Calculated properties

When hexagonal AuCsSb (P6$_3$/mmc) is calculated with r²SCAN, the shear modulus is 12 GPa and the Young's modulus is 32 GPa.
When tetragonal AlGa$_2$Co$_4$Mn (P4/mmm) is calculated with r²SCAN, the shear modulus is 104 GPa and the Young's modulus is 260 GPa.
When orthorhombic MoGd$_2$O$_6$ (Ccce) is calculated with r²SCAN+rVV10, the shear modulus is 50 GPa and the Young's modulus is 133 GPa.
When monoclinic TiLi$_2$Se$_3$ (C2/m) is calculated with r²SCAN, the shear modulus is 29 GPa and the Young's modulus is 71 GPa.
We ran r²SCAN on orthorhombic PdHfSi (Pnma) and found that its shear modulus is 101 GPa and its Young's modulus is 255 GPa.
We ran r²SCAN on cubic AlLu$_3$N (Pm$\bar{3}$m) and found that its shear modulus is 83.3 GPa and its Young's modulus is 198 GPa.
We ran r²SCAN+rVV10 on hexagonal InGd$_2$ (P6$_3$/mmc) and found that its shear modulus is 28 GPa and its Young's modulus is 71 GPa.
When tetragonal GaMnPd$_2$ (I4/mmm) is calculated with r²SCAN, the shear modulus is 38 GPa and the Young's modulus is 106 GPa.
When orthorhombic Cr$_2$SiB$_2$ (Cmmm) is calculated with r²SCAN, the shear modulus is 169 GPa and the Young's modulus is 424 GPa.
We ran r²SCAN on CaAlSiN3 (Cc) and found that its shear modulus is 101 GPa and its Young's modulus is 256 GPa.
We ran r²SCAN on rhombohedral ULa$_6$O$_{12}$ (R$\bar{3}$) and found that its shear modulus is 53 GPa and its Young's modulus is 140 GPa.
When K2NiHgH6 (Fm-3m) is calculated with r²SCAN+rVV10, the shear modulus is 17 GPa and the Young's modulus is 42 GPa.
We ran r²SCAN on cubic Fe$_2$TaLiH$_6$ (Fm$\bar{3}$m) and found that its shear modulus is 70 GPa and its Young's modulus is 181 GPa.
When tetragonal Al$_2$Zn$_2$Yb (I4/mmm) is calculated with r²SCAN, the shear modulus is 47.6 GPa and the Young's modulus is 118 GPa.
When cubic Mn$_3$LiC (Pm$\bar{3}$m) is calculated with r²SCAN, the shear modulus is 64 GPa and the Young's modulus is 154 GPa.
When Fe3NiSi4 (R3) is calculated with r²SCAN, the shear modulus is 137 GPa and the Young's modulus is 341 GPa.